First-principles data

Within r²SCAN, ScRh3C (Pm-3m) is found to have a ⟨ωph⟩ of 226 cm^-1, a first-moment Debye temperature of 434 K, a largest frequency gap in the phonon band structure of 40 cm^-1, a zero-point vibrational energy of 42.0 meV per atom and a constant-volume specific heat capacity at 298 K of 0.301 J g⁻¹ K⁻¹.
Within r²SCAN, L12 NbZn3 is found to have a niobium phonon band centre of 192 cm^-1 and a zinc phonon band centre of 157 cm^-1.
KCoPO4·H2O (Pc) was studied in r²SCAN+U, where its potassium phonon band centre equals 125 cm^-1, its cobalt phonon band centre equals 201 cm^-1, its hydrogen phonon band centre equals 1707 cm^-1, its phosphorus phonon band centre equals 632 cm^-1 and its oxygen phonon band centre equals 473 cm^-1.
Within r²SCAN+U+rVV10, Bi2FeO(SeO3)2Cl3 (P21/m) is found to have a bismuth phonon band centre of 85 cm^-1, an iron phonon band centre of 246 cm^-1, a selenium phonon band centre of 259 cm^-1, a chlorine phonon band centre of 155 cm^-1 and an oxygen phonon band centre of 418 cm^-1.
PrP5 (P21/m) was studied in r²SCAN, where its ⟨ωph⟩ equals 264 cm^-1, its first-moment Debye temperature equals 507 K, its largest frequency gap in the phonon band structure equals 76 cm^-1, its zero-point vibrational energy equals 49.1 meV per atom and its constant-volume specific heat capacity at 298 K equals 0.431 J g⁻¹ K⁻¹.
Within r²SCAN, Zr6C3N2 (C2/m) is found to have a zirconium phonon band centre of 209 cm^-1, a carbon phonon band centre of 549 cm^-1 and a nitrogen phonon band centre of 454 cm^-1.
Co5RhO8 (R-3m) was studied in r²SCAN+U, where its cobalt phonon band centre equals 294 cm^-1, its rhodium phonon band centre equals 274 cm^-1 and its oxygen phonon band centre equals 521 cm^-1.
EuIrAgH6 (F-43m) was studied in r²SCAN, where its europium phonon band centre equals 101 cm^-1, its iridium phonon band centre equals 118 cm^-1, its silver phonon band centre equals 51 cm^-1 and its hydrogen phonon band centre equals 1083 cm^-1.